Simulation summary

formula & space group & method & result \\
\hline
SrAgTeI & R$\bar{3}$m & r2SCAN+rVV10 & m*$_{DOS}$ (electrons) 0.32 m0; effective density of states for electrons at T = 300 K 4.6e+18 per cm³; energy of the next conduction band above the lowest one 0.07 eV; hole effective mass 1.2 m0; valence-band density-of-states effective mass 2.3 m0; N$_{V}$ (300 K) 8.8e+19 per cm³ \\
TlNpWO$_{6}$ & C2/m & DFT-r2SCAN & m*$_{DOS}$ (electrons) 0.95 m0; effective density of states for electrons at T = 300 K 2.3e+19 per cm³; separation between the lowest conduction band and the next one of the same spin 0.30 eV; energy offset to the CBM of the other spin channel 0.42 eV; hole effective mass 2.5 m0; valence-band density-of-states effective mass 3.3 m0 \\
KBa$_{2}$ReN$_{4}$ & P2$_{1}$ & DFT-r2SCAN & m*$_{DOS}$ (electrons) 1.5 m0; effective density of states for electrons at T = 300 K 4.7e+19 per cm³; energy of the next conduction band above the lowest one 0.16 eV; hole effective mass 5.2 m0; valence-band density-of-states effective mass 9.3 m0; N$_{V}$ (300 K) 7.1e+20 per cm³ \\
TaNbSe4 & P-6m2 & r2SCAN+rVV10 & m*$_{DOS}$ (electrons) 3.5 m0; effective density of states for electrons at T = 300 K 1.6e+20 per cm³; separation between the lowest conduction band and the next one of the same spin 0.06 eV; hole effective mass 1.8 m0; valence-band density-of-states effective mass 3.5 m0; N$_{V}$ (300 K) 1.7e+20 per cm³ \\
Pb$_{2}$MnSnBr$_{8}$ & P2/m & r2SCAN+U+rVV10 & m*$_{DOS}$ (electrons) 2.1 m0; effective density of states for electrons at T = 300 K 7.9e+19 per cm³; separation between the lowest conduction band and the next one of the same spin 0.04 eV; hole effective mass 1.1 m0; valence-band density-of-states effective mass 1.8 m0; N$_{V}$ (300 K) 5.9e+19 per cm³ \\
tetragonal LaOF & - & DFT-r2SCAN & m*$_{DOS}$ (electrons) 9.2 m0; effective density of states for electrons at T = 300 K 7e+20 per cm³; energy of the next conduction band above the lowest one 0.00 eV; hole effective mass 2.5 m0; valence-band density-of-states effective mass 8.1 m0; N$_{V}$ (300 K) 5.8e+20 per cm³ \\
Ca$_{2}$CmSbO$_{6}$ & Pc & DFT-r2SCAN & m*$_{DOS}$ (electrons) 0.42 m0; effective density of states for electrons at T = 300 K 6.7e+18 per cm³; separation between the lowest conduction band and the next one of the same spin 0.34 eV; energy offset to the CBM of the other spin channel 0.07 eV; hole effective mass 11 m0; valence-band density-of-states effective mass 5.7 m0 \\
RuCsBr6 & F-43m & r2SCAN+rVV10 & m*$_{DOS}$ (electrons) 2.1 m0; effective density of states for electrons at T = 300 K 7.5e+19 per cm³; separation between the lowest conduction band and the next one of the same spin 0.17 eV; hole effective mass 1.6 m0; valence-band density-of-states effective mass 3.1 m0; N$_{V}$ (300 K) 1.3e+20 per cm³ \\
ordered K$_{1.5}$Li$_{0.5}$ZnF$_{4}$ & P$\bar{3}$m1 & DFT-r2SCAN & m*$_{DOS}$ (electrons) 0.67 m0; effective density of states for electrons at T = 300 K 1.4e+19 per cm³; energy of the next conduction band above the lowest one 2.25 eV; hole effective mass 7.4 m0; valence-band density-of-states effective mass 24 m0; N$_{V}$ (300 K) 2.9e+21 per cm³ \\
CuAlCr$_{4}$S$_{8}$ & F$\bar{4}$3m & DFT-r2SCAN & m*$_{DOS}$ (electrons) 0.77 m0; effective density of states for electrons at T = 300 K 1.7e+19 per cm³; separation between the lowest conduction band and the next one of the same spin 0.24 eV; hole effective mass 2.9 m0; valence-band density-of-states effective mass 6.3 m0; N$_{V}$ (300 K) 4e+20 per cm³ \\
Ba$_{2}$YWO$_{6}$ & P4$_{2}$/m & r2SCAN+U & m*$_{DOS}$ (electrons) 0.92 m0; effective density of states for electrons at T = 300 K 2.2e+19 per cm³; separation between the lowest conduction band and the next one of the same spin 0.00 eV; energy offset to the CBM of the other spin channel 0.43 eV; hole effective mass 3.6 m0; valence-band density-of-states effective mass 6.9 m0 \\
Li$_{4}$ZnSe$_{3}$ & Cc & DFT-r2SCAN & m*$_{DOS}$ (electrons) 0.34 m0; effective density of states for electrons at T = 300 K 5e+18 per cm³; energy of the next conduction band above the lowest one 0.82 eV; hole effective mass 1.2 m0; valence-band density-of-states effective mass 2.7 m0; N$_{V}$ (300 K) 1.1e+20 per cm³ \\
KHoMo$_{2}$O$_{8}$ & Pbcn & DFT-r2SCAN & m*$_{DOS}$ (electrons) 4.0 m0; effective density of states for electrons at T = 300 K 2e+20 per cm³; energy of the next conduction band above the lowest one 0.00 eV; hole effective mass 3.7 m0; valence-band density-of-states effective mass 6.8 m0; N$_{V}$ (300 K) 4.4e+20 per cm³ \\
Cs$_{2}$NaGaCl$_{6}$ & P$\bar{3}$m1 & r2SCAN+rVV10 & m*$_{DOS}$ (electrons) 0.84 m0; effective density of states for electrons at T = 300 K 1.9e+19 per cm³; energy of the next conduction band above the lowest one 2.82 eV; hole effective mass 3.1 m0; valence-band density-of-states effective mass 3.0 m0; N$_{V}$ (300 K) 1.3e+20 per cm³ \\
BaBiF$_{7}$ & Pa$\bar{3}$ & DFT-r2SCAN & m*$_{DOS}$ (electrons) 0.83 m0; effective density of states for electrons at T = 300 K 1.9e+19 per cm³; energy of the next conduction band above the lowest one 0.48 eV; valence-band density-of-states effective mass 40 m0; N$_{V}$ (300 K) 6.3e+21 per cm³; valence-band separation E$_{v1}$ − E$_{v2}$ 0.00 eV \\
CsGaBr3 & P21/c & r2SCAN+rVV10 & m*$_{DOS}$ (electrons) 3.7 m0; effective density of states for electrons at T = 300 K 1.8e+20 per cm³; energy of the next conduction band above the lowest one 0.00 eV; hole effective mass 4.4 m0; valence-band density-of-states effective mass 9.7 m0; N$_{V}$ (300 K) 7.5e+20 per cm³ \\
Rb$_{2}$RuTe$_{3}$O$_{12}$ & R$\bar{3}$m & DFT-r2SCAN & m*$_{DOS}$ (electrons) 7.4 m0; effective density of states for electrons at T = 300 K 5e+20 per cm³; separation between the lowest conduction band and the next one of the same spin 0.00 eV; hole effective mass 8.0 m0; valence-band density-of-states effective mass 10 m0; N$_{V}$ (300 K) 8.4e+20 per cm³ \\
Sr2CaTeO6 & R-3 & DFT-r2SCAN & m*$_{DOS}$ (electrons) 0.51 m0; effective density of states for electrons at T = 300 K 9.2e+18 per cm³; energy of the next conduction band above the lowest one 2.28 eV; hole effective mass 3.5 m0; valence-band density-of-states effective mass 9.5 m0; N$_{V}$ (300 K) 7.4e+20 per cm³ \\
CdZn2Se3 & Cc & r2SCAN+rVV10 & m*$_{DOS}$ (electrons) 0.12 m0; effective density of states for electrons at T = 300 K 1e+18 per cm³; energy of the next conduction band above the lowest one 1.31 eV; hole effective mass 0.71 m0; valence-band density-of-states effective mass 1.7 m0; N$_{V}$ (300 K) 5.5e+19 per cm³ \\
K$_{2}$TiO$_{2}$Se & C2/c & DFT-r2SCAN & m*$_{DOS}$ (electrons) 4.0 m0; effective density of states for electrons at T = 300 K 2e+20 per cm³; energy of the next conduction band above the lowest one 0.33 eV; hole effective mass 1.9 m0; valence-band density-of-states effective mass 3.8 m0; N$_{V}$ (300 K) 1.9e+20 per cm³ \\
CaNi$_{2}$RuO$_{6}$ & R3 & r2SCAN+U & m*$_{DOS}$ (electrons) 10 m0; effective density of states for electrons at T = 300 K 8e+20 per cm³; separation between the lowest conduction band and the next one of the same spin 0.75 eV; hole effective mass 9.6 m0; valence-band density-of-states effective mass 14 m0; N$_{V}$ (300 K) 1.4e+21 per cm³ \\
C$_{11}$H$_{15}$NO$_{7}$S$_{2}$V & P$\bar{1}$ & r2SCAN+rVV10 & m*$_{DOS}$ (electrons) 6.0 m0; effective density of states for electrons at T = 300 K 3.7e+20 per cm³; separation between the lowest conduction band and the next one of the same spin 0.02 eV; energy offset to the CBM of the other spin channel 0.10 eV; hole effective mass 37 m0; valence-band density-of-states effective mass 11 m0 \\
Ti(AsO$_{4}$)F & C2/c & DFT-r2SCAN & m*$_{DOS}$ (electrons) 3.8 m0; effective density of states for electrons at T = 300 K 1.8e+20 per cm³; energy of the next conduction band above the lowest one 0.10 eV; hole effective mass 3.4 m0; valence-band density-of-states effective mass 3.6 m0; N$_{V}$ (300 K) 1.7e+20 per cm³ \\
AlNbO$_{4}$ & Pnc2 & DFT-r2SCAN & m*$_{DOS}$ (electrons) 21 m0; effective density of states for electrons at T = 300 K 2.4e+21 per cm³; energy of the next conduction band above the lowest one 0.00 eV; hole effective mass 2.2 m0; valence-band density-of-states effective mass 3.5 m0; N$_{V}$ (300 K) 1.7e+20 per cm³ \\
RbCuICl$_{6}$ & C2 & r2SCAN+rVV10 & m*$_{DOS}$ (electrons) 9.8 m0; effective density of states for electrons at T = 300 K 7.7e+20 per cm³; separation between the lowest conduction band and the next one of the same spin 0.78 eV; hole effective mass 15 m0; valence-band density-of-states effective mass 11 m0; N$_{V}$ (300 K) 9.1e+20 per cm³ \\
C$_{9}$H$_{10}$ClNO$_{3}$ & Cc & r2SCAN+rVV10 & m*$_{DOS}$ (electrons) 3.5 m0; effective density of states for electrons at T = 300 K 1.6e+20 per cm³; energy of the next conduction band above the lowest one 0.09 eV; hole effective mass 5.9 m0; valence-band density-of-states effective mass 7.1 m0; N$_{V}$ (300 K) 4.7e+20 per cm³ \\
K$_{2}$PdPo$_{2}$ & Immm & r2SCAN+rVV10 & m*$_{DOS}$ (electrons) 1.5 m0; effective density of states for electrons at T = 300 K 4.5e+19 per cm³; energy of the next conduction band above the lowest one 2.79 eV; hole effective mass 0.40 m0; valence-band density-of-states effective mass 1.8 m0; N$_{V}$ (300 K) 5.9e+19 per cm³ \\
Cs$_{2}$KMnF$_{6}$ & I4/mmm & r2SCAN+U & m*$_{DOS}$ (electrons) 6.1 m0; effective density of states for electrons at T = 300 K 3.8e+20 per cm³; separation between the lowest conduction band and the next one of the same spin 3.58 eV; energy offset to the CBM of the other spin channel 2.06 eV; hole effective mass 6.6 m0; valence-band density-of-states effective mass 11 m0 \\
BaTiS$_{3}$ & Pnma & DFT-r2SCAN & m*$_{DOS}$ (electrons) 0.57 m0; effective density of states for electrons at T = 300 K 1.1e+19 per cm³; energy of the next conduction band above the lowest one 0.00 eV; hole effective mass 1.1 m0; valence-band density-of-states effective mass 3.1 m0; N$_{V}$ (300 K) 1.4e+20 per cm³ \\
Al2Ge2O7 & P21/c & DFT-r2SCAN & m*$_{DOS}$ (electrons) 0.40 m0; effective density of states for electrons at T = 300 K 6.3e+18 per cm³; energy of the next conduction band above the lowest one 1.81 eV; hole effective mass 2.5 m0; valence-band density-of-states effective mass 6.4 m0; N$_{V}$ (300 K) 4e+20 per cm³ \\
Cs$_{3}$K$_{2}$AgSb$_{2}$ & R$\bar{3}$m & r2SCAN+rVV10 & m*$_{DOS}$ (electrons) 0.22 m0; effective density of states for electrons at T = 300 K 2.7e+18 per cm³; energy of the next conduction band above the lowest one 0.46 eV; hole effective mass 1.6 m0; valence-band density-of-states effective mass 5.8 m0; N$_{V}$ (300 K) 3.5e+20 per cm³ \\
Cs$_{2}$NbF$_{6}$ & C2/m & DFT-r2SCAN & m*$_{DOS}$ (electrons) 18 m0; effective density of states for electrons at T = 300 K 2e+21 per cm³; separation between the lowest conduction band and the next one of the same spin 0.00 eV; energy offset to the CBM of the other spin channel 0.45 eV; hole effective mass 34 m0; valence-band density-of-states effective mass 18 m0 \\